Calculated properties

Ag$_{2}$HgGeTeSe$_{3}$ (space group Cm) by r2SCAN+rVV10 (remark: with most of the surface rearranged) → elongation of the equilibrium crystal shape 1.01, flatness of the equilibrium crystal habit 1.1, Wulff area fraction of the main facet family 30 %, average surface energy of the equilibrium crystal shape 0.382 J/m^2, energy of formation for a particle 5 nanometres in size -0.099 eV/atom, sphericity of the Wulff shape 0.93